Crystal & Symmetry & Functional & Formation energy from the elements [eV atom⁻¹] \\
\hline
Gd₄SiS₃ & R3̄m & r2SCAN meta-GGA & -1.9 \\
PbCu₂SiS₄ & P3₂21 & r2SCAN meta-GGA & -0.6 \\